Computed values

When α-Ga2O3 (R-3c) with Ti/(Ti+Ga) = 6.25% (2.6×10²¹ cm⁻³) (periodic array of neutral dopants, at the undoped r2SCAN lattice, site symmetry 1, no spin-orbit coupling) is calculated with DFT (r2SCAN) (remark: not checked against measurements; another form is close in energy, and other methods may prefer it), the magnetic moment per dopant is 1 μB, the magnetic moment on Ti is 0.87 μB and the magnetic moment on Ti's neighbors is -0.01 μB. When an O atom (bonded to 3 In and 1 Zn; 2.94 Å from the defect) at an O vacancy holding one H (charge -1; as H on metal; the missing O was bonded to 2 In and 2 Zn; nearest metals Zn at 1.9 Å, In at 2.2 Å, In at 2.3 Å, Zn at 2.3 Å and Zn at 3.0 Å) in amorphous In-Ga-Zn-O (In:Ga:Zn = 3:1:1) is calculated with LAK on r²SCAN geometries (remark: such values missed their lab check; a learned potential made the glass; it may ionize in a larger cell; metals trap two of the electrons, and in HSE06 such forms are almost never as stable as charge +1), the quadrupole coupling C_Q of ¹⁷O is -2.15 MHz. When an O atom (neighbours Zn at 2.03 Å (which has 4 O), In at 2.06 Å (3 O), In at 2.08 Å (5 O); 5.52 Å from the defect) at an O vacancy holding one H (charge 0; as H on metal; the missing O was bonded to 1 In, 1 Ga and 1 Zn; nearest metals In at 2.1 Å, Zn at 2.1 Å, Ga at 3.0 Å, Ga at 3.5 Å and Zn at 3.7 Å) in low-density non-crystalline InGaZnO4 (mass density 4.75 g/cm³) is calculated with LAK on r²SCAN geometries (remark: not checked against measurements; a learned potential made the glass; this form is never the stable one in HSE06), the isotropic ¹⁷O hyperfine coupling is -69.0 MHz, the principal ¹⁷O hyperfine value (smallest in size) is -49.0 MHz, the principal ¹⁷O hyperfine value (middle in size) is -49.0 MHz and the principal ¹⁷O hyperfine value (largest in size) is -109 MHz. When the reaction SiHCl3* → SiCl3* + H* on Si-terminated PtSi(011) (axes b < a < c) precovered with 6.3 Cl per nm² (1.58 nm² cell) is calculated with harmonic transition-state theory on rev-vdW-DF2 (remark: this method missed its lab check on clean surfaces' barriers; the surface itself rearranges; may be too fast, as any rise to the separated fragments isn't counted), the log10 of the forward rate constant in s⁻¹ (200 °C) is -3.3, the log10 of the forward rate constant in s⁻¹ (300 °C) is -0.8, the log10 of the forward rate constant in s⁻¹ (400 °C) is 1.0 and the log10 of the reaction probability per collision from the gas (300 °C, if the layer doesn't block it) is -14.4. When the band of the antisymmetric N-H stretch of NH2 bonded to Hf (3 modes per cell) at the reacting site after the step N-HfCl(NH2)2* + NH3 → N-Hf(NH2)3* + HCl (earlier: HfCl4 binds at N-H and loses Cl as HCl, then NH3 replaces the grafted group's Cl with NH2, releasing HCl (twice)) on β-Si3N4(0001) covered with NH2 (6.0 nm⁻²) and NH (6.0 nm⁻²) (1.5 nm² cell) is calculated with rev-vdW-DF2 (remark: the product may have lower forms), the mean length of the stretching bonds is 1.023 Å. When the reaction NO* → N* + O* on Si-terminated HfSi(210) (axes b < c < a) is calculated with RPBE//rev-vdW-DF2, the activation barrier from the adsorbed reactant is 0.48 eV. We ran rev-vdW-DF2 on an ordered monolayer of the phosphonic acid C6H2F5O3P (R-PO(OH)2 → RPO3H* + ½ H2, R = pentafluorophenyl) on unfunctionalized NiAl(110) (2.89 molecules per nm², 1 per cell) (remark: this kind of calculation missed its lab check; such changes were mostly too negative) and found that its change in work function on coating is -0.40 eV. We ran LAK on r²SCAN geometries on an O atom (bonded to 2 In and 1 Zn; to 2 In and 2 Zn without the defect; 2.73 Å from the defect) at an O vacancy holding one H (charge -1; as H on metal; the missing O was bonded to 4 In; nearest metals In at 1.7 Å, In at 2.4 Å, In at 2.4 Å, In at 2.8 Å and Zn at 3.4 Å) in amorphous InZnO_x (In/Zn = 5/1) (remark: such values missed their lab check; a learned potential made the glass; metals trap two of the electrons, and in HSE06 such forms are almost never as stable as charge +1) and found that its quadrupole coupling C_Q of ¹⁷O is 3.74 MHz. When interstitial N in GaAlSb2 (space group P-4m2) (an ordered alloy) is calculated with r²SCAN+rVV10 (remark: the spin is unsure; a lower state may be missing), the unpaired electrons (charge +1) is 0.0, the unpaired electrons (charge 0) is 1, the unpaired electrons (charge -1) is 0.0 and the local moment on the N atom (charge 0, in its PAW sphere) is 0.03 μB. We ran HISS on a vacancy on the Ga site near the interface of SiO2 on both polar surfaces of GaN (1.2 Å into the GaN from interface 2, the N face, (000-1), of GaN against SiO2, at a site bonded to 4 N, Fermi level at the VBM of GaN, against α-Ga) (remark: one site in one model; includes a wider rearrangement of the stack; not converged with the cell's size; a hybrid's energy for a metal is a doubtful reference; not checked against measurements) and found that its formation energy (charge +4) is 1.03 eV, its formation energy (charge +3) is 0.80 eV, its formation energy (charge +2) is 2.01 eV, its formation energy (charge +1) is 3.97 eV and its formation energy (charge 0) is 5.76 eV. When an extra In atom in amorphous WO3 (charge +3, mean over cells' lowest sites) is calculated with DFT (r2SCAN) (remark: a learned potential made the glass), the Bader charge of In is 2.13 e and the net spin moment is 0.0 μB. We ran r²SCAN ΔSCF on r²SCAN+rVV10 geometries on a C atom (in C2H5Zn; bonded to 2 H, C and Zn) of reacted ZnEt2 (split into C2H5ClZn (with Cl from the slab, on Cl) and C2H5 (on Ge)) on Si0.5Ge0.5(100)-(2×1) slab whose dimer atoms each carry one Cl (coverage 0.82 per nm²) (remark: its lab check passed, but had no case like this; one random arrangement of the alloy; other products may be lower) and found that its core-level C 1s binding energy (from the vacuum level of the adsorbate-free surface, calibrated to one measured line) is 289.27 eV. We ran ωB97M-V//r²SCAN+rVV10 on the etch step SF4(g) → 2 F (each on 1 In) + SF2 (on 1 P) (SF4 breaking its S-F bond) on (110)-oriented InP with a clean surface (1.47 nm² cell) (remark: not checked against measurements) and found that its reaction energy (from the separated reactants to the product) is -1.45 eV. When iPrOH adsorbed on fluorinated monoclinic ZrO2(-111), with 18.0 F per nm² (coverage 0.75 per nm², intact) is calculated with r²SCAN+rVV10 (remark: the surface is metastable, as it has a lower form; a bond of the surface opens), the net Bader charge on the adsorbate is 0.11 e and the vacuum level shift on adsorption is -0.68 eV. When Li in an interstitial site at the intrinsic (111) stacking fault in cubic InSb (space group F-43m, no. 216) (charge +1) is calculated with PBEsol on rescaled r²SCAN geometries (VASP) (remark: not checked against measurements; uncertain by about 0.005 eV from the potential step across the fault), the segregation energy (on the lowest site in the fault, negative if bound, from the side of the polar fault on which the guest's energy is lower) is 0.057 eV and the segregation energy (on the lowest site near the fault, negative if bound, from the side of the polar fault on which the guest's energy is lower) is -0.006 eV. We ran r²SCAN-D4//ωB97X-D3(BJ) on the oxidative addition RhH(CO)3(g) + HBr(g) → RhH2Br(CO)3(g) (remark: the same calculation in ωB97M-V missed its lab check on activation energies) and found that its activation enthalpy at 298 K (from separated reactants, singlet path) is -4.4 kJ/mol.